Ti2Ag5 (I4/mmm); PET-OMat-S (machine-learned potential); formation energy from the elements: 0.0 eV per atom
AgCuAl2Te4 (I-4, No. 82); PET-OMat-S (machine-learned potential); formation energy from the elements: -0.4 eV per atom
SbGaNAs (Pmm2, No. 25); HSE06 (remark: doubtful: it includes the strain energy of another functional's geometry); formation energy from the elements: 0.3 eV per atom
TiPd5Si (P4/mmm, No. 123); r2SCAN; formation energy from the elements: -0.7 eV per atom
CdAl2O4 (P21/m); HSE06; formation energy from the elements: -2.6 eV per atom [experiment: CdAl2O4 (phase not stated): formation enthalpy = -458.8 kcal/mol (298 K)]
TlGaSeTe (R3m, No. 160); r2SCAN+D3(BJ); formation energy from the elements: -0.3 eV per atom
Y3Pt2Hg3 (P-62m, No. 189); HSE06 (remark: doubtful: it includes the strain energy of another functional's geometry); formation energy from the elements: -1.0 eV per atom
NbRuCoPt (Pmmm, No. 47); PBEsol; formation energy from the elements: -0.4 eV per atom